DFT results

Q: What does r²SCAN+rVV10 give for the (10-110) surface of HgSbAs [R3m] (ending in Hg over As and, on the other side, ending in Sb over As)?
A: The γ_avg is 0.38 J/m^2 and the directionally averaged mean tensile surface stress f is 0.3 N/m.